reaction Ru(cymene)(tmm)* → Ru(CH2C(CH)CH2)(cymene)* + H* on Ru(0001) precovered with 3.8 NH per nm², 1.59 nm² cell, cymene: p-cymene, tmm: trimethylenemethane by RPBE//rev-vdW-DF2 (remark: the clean surface's value is doubtful; the top lies below the separated reactants or products) → transition-state energy relative to that on the clean surface, both referenced to the gas phase 0.77 eV